Computed values

r²SCAN+D3(BJ) gives trigonal OsCa$_{2}$O$_{6}$ (space group P-3) a softest optical mode frequency at q = 0 (negative if unstable) of 109.3 1/cm, a mean high-frequency relative permittivity of 7.221 and a polarization-averaged long-wavelength refractive index of 2.687.